4H-SiC (space group P6_3mc, No. 186), substitutional beryllium on the silicon site, at the h site of Si, total magnetic moment 2 μ_B for q = 0 and 1 μ_B for q = -1 | DFT (r2SCAN) (remark: the spin is unsure; such energies were too low in their lab check) | vertical emission energy if radiative (electron capture at charge 0): 2.19 eV | vertical photoionization energy (hole release from charge 0): 0.41 eV
the gas-phase protolysis In(CH3)3 + HCOOH → In(HCOO)(CH3)2 + CH4 | CCSD(T)//ωB97X-D3(BJ) | reaction enthalpy at 298 K: -166.9 kJ/mol
otherwise adsorbate-free Al0.5Ga0.5As(110) surface, reaction H* + H* → H2(g) (recombinative desorption) at two bonded surface atoms (Ga-H and As-H), slab model with a 1.36 nm² lateral cell | r2SCAN+rVV10 (remark: one random arrangement of the alloy) | zero-point correction to the activation barrier: -0.08 eV | zero-point correction to the reaction energy (to the separated products): -0.12 eV
F-terminated amorphous Al2O3 (7.2 F nm⁻²), Hf atom (in Cl3Hf; bonded to 3 Cl, and to 2 F and O of the surface) of reacted HfCl4 (split into Cl3Hf (on F and O) and Cl (on Al)), coverage 0.90 × 10¹⁴ cm⁻² | r2SCAN ΔSCF on r2SCAN+rVV10 geometries (remark: not checked against measurements; one small patch, and a learned potential made the glass; the surface is metastable, as it has a lower form; other products may be lower; less sure for a transition metal in a compound) | core-level Hf 4f7/2 binding-energy shift (relative to Hf bonded to 4 Cl in gaseous HfCl4): -0.28 eV | initial-state part of the Hf 4f7/2 shift (relative to Hf bonded to 4 Cl in gaseous HfCl4): 0.49 eV | final-state (screening) part of the Hf 4f7/2 shift (relative to Hf bonded to 4 Cl in gaseous HfCl4): -0.77 eV
W 3-atom cluster on α-cristobalite SiO2(101) with 4.9 Cl per square nanometre, unreacted with the surface | rev-vdW-DF2 (remark: the same calculation in r2SCAN+rVV10 missed its lab check; rests on an intact structure that is metastable against reacting with the surface) | energy of the heaped or upright form less the flat-lying form: -0.24 eV
amorphous phase of In-Ga-Zn-O with 2:2:1 cation stoichiometry, O atom (bonded to 1 In and 2 Ga; 3.57 Å from the defect) at interstitial H (charge -1; as a hydroxyl; nearest metals Ga at 2.4 Å, Zn at 2.4 Å, Ga at 2.6 Å, In at 2.8 Å and Zn at 2.9 Å) | DFT (r2SCAN) (remark: such values missed their lab check; a learned potential made the glass; it may ionize in a larger cell; metals trap two of the electrons, and in HSE06 such forms are almost never as stable as charge +1) | quadrupole coupling C_Q of ¹⁷O: 5.14 MHz | field-gradient asymmetry η: 0.39
Si vacancy near the interface of pseudomorphic Si0.5Ge0.5 on Si(001), Si0.5Ge0.5 side of interface 1, d = 0.7 Å, NN = 2 Ge + 2 Si | TASK (remark: one site in one model; the same calculation in HSE06 missed its lab check) | transition level above valence band of Si0.5Ge0.5 (0/-1): 0.13 eV | transition level above valence band of Si0.5Ge0.5 (-1/-2): 0.43 eV
hexagonal La2O3, substitutional zirconium on the lanthanum site, total spin moment of 1 μB in the 0 charge state and 0 μB in the -1 charge state | DD-r2SCAN | mass-weighted displacement ΔQ between the charge states (0/-1): 2.58 amu^½ Å | largest displacement of an atom between the charge states (0/-1): 0.10 Å
Σ65 (740)[001] symmetric tilt grain boundary in fcc Rh | r2SCAN + Landauer transport (remark: this method missed its lab check; may not be converged) | specific resistance: 0.364 fΩ m² | mean electron reflection probability: 46.1 % | Landauer conductance per area: 1.268 ×10¹⁵ S/m²
amorphous InGaZnO4 (cooled at 3 K/ps), O atom (bonded to 3 In and 1 Ga; 3.06 Å from the defect) at an O vacancy (charge +2; the missing O was bonded to 2 In and 1 Zn; nearest metals In at 2.2 Å, Zn at 2.5 Å, Ga at 2.9 Å, In at 3.4 Å and Zn at 3.5 Å) | DFT (r2SCAN) (remark: such values missed their lab check; a learned potential made the glass) | quadrupole coupling C_Q of ¹⁷O: 2.10 MHz | field-gradient asymmetry η: 0.85
gaseous SiH(CF3), name: hydrido(trifluoromethyl)silicon | ωB97M-V without VV10//ωB97X-D3(BJ) | dipole moment: 2.18 D
Si–H bond-breaking reaction of the model silicon cluster Si(SiH3)3-H with OH⁻ in water, 1 M etchant, 3 more waters treated explicitly, associative channel | LC-ωPBE-D3(BJ)/SMD//B3LYP-D4 (remark: this method missed its lab check) | Gibbs energy barrier at 25 °C (largest rise from the reactants or any minimum reached first): 79.0 kJ/mol | log10 of the Eyring rate per bond in s⁻¹ (25 °C, 1 mol/L of etchant): -1.1